First-principles data

At the PBEsol on HSE06 geometries level, the point defect C_i in diamond (carbon) (charge -1, spin 1/2, about C2v symmetry, nucleus: C with 4 C at 1.49 to 1.56 Å, 2.21 Å from the atom with the most spin, mean of 4 alike) shows a carbon-13 contact hyperfine coupling of 32.0 MHz, an anisotropic ¹³C HFC A_aniso (A∥ = A_iso + 2A_aniso) of 2.78 MHz and a Voronoi spin population of the atom of 0.026 electrons.

At the r2SCAN on HSE06 geometries level, the (O_i + O_i) complex in 4H-silicon carbide (4H polytype, charge +1, spin 1/2, about Cs symmetry, nucleus: C with 4 Si at 1.86 to 1.93 Å, 2.93 Å from the atom with the most spin) (remark: this charge is never the stable one; in a test radical the isotropic part was over 25% off the all-electron value) shows a carbon-13 contact hyperfine coupling of 15.5 MHz and an anisotropic ¹³C HFC A_aniso (A∥ = A_iso + 2A_aniso) of 2.61 MHz.